First-principles data

C14H12Br2CoO6 (space group #15) was studied in r2SCAN+rVV10, where its NN H–O separation equals 0.98 angstrom, its NN H–C separation equals 1.08 angstrom, its NN C–O separation equals 1.25 angstrom, its smallest carbon–carbon separation d_min equals 1.37 angstrom, its NN C–Br separation equals 1.90 angstrom and its NN Co–O separation equals 2.01 angstrom.
Within r2SCAN+rVV10, Tl4PaSe4 (space group #12) is found to have a NN Pa–Se separation of 2.84 angstrom and a NN Tl–Se separation of 3.00 angstrom.
Within r2SCAN+rVV10, Ag2MnV2Te6 (space group #12) is found to have a NN V–Te separation of 2.69 angstrom, a NN Mn–Te separation of 2.74 angstrom and a NN Ag–Te separation of 2.90 angstrom.
In2HfI6 (space group #148) was studied in r2SCAN+rVV10, where its NN Hf–I separation equals 2.84 angstrom and its NN In–I separation equals 3.42 angstrom.